crystal	symmetry	system	method	remark	result
Al-terminated γ-TiAl(110) with one Al atom replaced by As at a depth of 5.5 Å	-	indexing convention: 4 atoms per unit cell	r2SCAN+rVV10 on rescaled rev-vdW-DF2 geometries	the same calculation in rev-vdW-DF2 missed its lab check on pure metals; the slab may have a lower magnetic state	substitution energy E_sub with AsH3 gas minus 3/2 H2 as the As reservoir and solid Al as the Al reservoir -0.99 eV
the gas-phase dissociative ionization e⁻ + MgCl(OiPr) → Mg(OiPr)⁺ (rearranged) + Cl + 2 e⁻	-	-	CCSD(T)//ωB97X-D3(BJ)	not checked against measurements	thermodynamic threshold (T = 0 K) 11.91 eV
C	Fd-3m	in tension along [100], other stresses relaxed	RPBE	-	σ_true at 1% tensile strain 9.99 GPa; σ_true at 2.5% tensile strain 24.6 GPa; σ_true at 5% tensile strain 48.1 GPa; σ_true at 7.5% tensile strain 70.1 GPa; σ_true at 10% tensile strain 90.6 GPa; σ_true at 12.5% tensile strain 109.5 GPa
anatase TiO2	I41/amd	F on O's site next to Mg on Ti's site, charge -1, atom: Mg with 5 O at 1.99 to 2.10 Å and 1 F at 2.09 Å, part of the defect	HSE06 ΔSCF on r2SCAN geometries	such values missed their lab check, which had only other elements; the frozen core may make Mg's shifts 10 to 20% too large	Mg 2p core-level shift with respect to Mg_Ti in the -2 charge state 0.41 eV